AlN [P6₃mc], ordered substitutional alloy with Ga occupying 1/8 of the Al sites, wurtzite-type, uncharged Al₇GaN₈ cell in space group P3m1, [0001] tensile loading with all other stresses relaxed to zero / RPBE / true stress at 15% elongation 33.9 GPa / true stress at 15.6% elongation 33.6 GPa